Calculations on an ordered monolayer of the amine C10H6F17N (R-NH2 → RNH2*, R = 1H,1H,2H,2H-perfluorodecyl) on clean nickel (111) surface (Γ = 2.75 molecules nm⁻², 1/cell) with rev-vdW-DF2 (remark: this kind of calculation missed its lab check; such changes were mostly too negative) yield a change in work function on coating of -1.20 eV.